First-principles data

Formula, Space group, System, Functional, Result
Sn7Si9, "R3m, rhombohedral", -4.5% biaxial strain in the (0001) plane, LDA, elastic strain energy 46.91 meV/atom; mean in-plane stress σ∥ (positive = tensile) -6.785 GPa
YTiGe, "P4/nmm, tetragonal", -1.2% biaxial strain in the (001) plane, MACE-MPA-0 (machine-learned potential), elastic strain energy 3.348 meV/atom; mean in-plane stress σ∥ (positive = tensile) -2.159 GPa
CuPt-ordered In2AsSb, R3m, +1.2% shear strain between [1-100] and [11-20], PBE, elastic strain energy 0.292 meV/atom; shearing stress 0.233 GPa
GaAlN2, "P3m1, trigonal", +2.25% biaxial strain in the (0001) plane, PBE, elastic strain energy 14.13 meV/atom; mean in-plane stress σ∥ (positive = tensile) 8.804 GPa
Pb2ZrTiO6, "P4mm, tetragonal", -1% biaxial strain in the (001) plane, SevenNet-l3i5+D3(BJ) (machine-learned potential), elastic strain energy 1.271 meV/atom; mean in-plane stress σ∥ (positive = tensile) -1.407 GPa
monoclinic WO3, "P2_1/c, monoclinic", +2% biaxial strain in the (001) plane, PBEsol, elastic strain energy 2.746 meV/atom; mean in-plane stress σ∥ (positive = tensile) 1.048 GPa
KLaRu2O6, "Amm2, orthorhombic", +3% biaxial strain in the (001) plane, rev-vdW-DF2, elastic strain energy 22.99 meV/atom; mean in-plane stress σ∥ (positive = tensile) 9.543 GPa
InGa4Al3Sb8, "R3m, rhombohedral", -1.2% biaxial strain in the (10-10) plane, PBEsol, elastic strain energy 2.849 meV/atom; mean in-plane stress σ∥ (positive = tensile) -1.237 GPa